{"formula": "Ge2SeS", "sg": "No. 160", "case": "V(S)⁰, sulfur chemical potential at its upper limit", "xc": "r2SCAN+rVV10", "defect formation energy [eV]": 2.53}
{"formula": "eta-Ta2N3", "case": "V(N)⁰, N-rich growth conditions, 4c site at fractional coordinates (0.28, 0.25, 0.2)", "xc": "r2SCAN meta-GGA", "remark": "Another defect let the crystal relax to a form that is 3 meV per atom lower, so the crystal may be unstable, though in a metal so small a gain may come from the sampling of k-points", "defect formation energy [eV]": 1.51}